We ran r²SCAN+rVV10 with HSE06 band edges on Cmcm AgCuS(010) on P-4m2 AlInP2(100) [zincblende (110)], fit 3 and found that its valence band step from AlInP2 to AgCuS is 0.805 eV and its conduction band step from AlInP2 to AgCuS is -0.253 eV.

We ran r²SCAN+rVV10 with HSE06 band edges on the R-3m Tl2O(0001)/Fd-3m Si(111) heterointerface and found that its valence band step from Si to Tl2O is -0.257 eV and its conduction band step from Si to Tl2O is -0.410 eV.

When the P4_2/mnm SnO2(101)/Fm-3m Rb2S(111) heterointerface is calculated with r²SCAN+rVV10 with HSE06 band edges, the valence band step from Rb2S to SnO2 is -2.78 eV and the conduction band step from Rb2S to SnO2 is -2.88 eV.

When the P-4m2 Si3Ge(112) [diamond structure (110)]/Pm-3m KHgF3(110) heterointerface is calculated with r²SCAN+rVV10 with HSE06 band edges, the valence band step from KHgF3 to Si3Ge is 1.78 eV and the conduction band step from KHgF3 to Si3Ge is 0.440 eV.